First-principles data

When a surface Al atom (bonded to F and 4 O, and to N of the adsorbate; 1.7 Å below the adsorbate-free surface's top heavy atom) beside intact adsorbed NH3 on amorphous Al₂O₃ with a surface fluorine density of 7.2 nm⁻² (θ = 0.90 nm⁻²) is calculated with HSE06 ΔSCF on r²SCAN+rVV10 geometries (remark: its lab check passed, but had no case like this; one small patch, and a learned potential made the glass; the surface is metastable, as it has a lower form; its calibration, in a metal, may not carry over; a bond of the surface opens), the core-level Al 2p3/2 binding energy (from the vacuum level of the adsorbate-free surface, calibrated to one measured line) is 81.72 eV.
When an Al atom (in AlCl2; bonded to 2 Cl, and to 2 N and Al of the surface) of reacted AlCl3 (split into AlCl2 (on Al and N) and Cl (on Al)) on clean AlN(101̄0) surface (θ = 1.08 nm⁻²) is calculated with PBEsol ΔSCF on r²SCAN+rVV10 geometries (remark: its lab check passed, but had no case like this; its calibration, in a metal, may not carry over; other products may be lower), the core-level Al 2p3/2 binding energy (from the vacuum level of the adsorbate-free surface, calibrated to one measured line) is 79.68 eV.